| Crystal | Symmetry | Theory | Volume-normalized absorption cross section of a small nanosphere in water (400–700 nm) [μm²/μm³] | Volume-normalized absorption cross section of a small nanosphere in water (700–1350 nm) [μm²/μm³] |
|---|---|---|---|---|
| LaRh2As2 | I4/mmm | r2SCAN | 21 | 5.9 |
| La3AuN | Ima2 | r²SCAN+rVV10 | 27 | 7.4 |
| Hg2PaCl5 | I4/mmm | r²SCAN+rVV10 | 21 | 2.1 |
| SrInSn2 | P4/mmm | r2SCAN | 13 | 2.6 |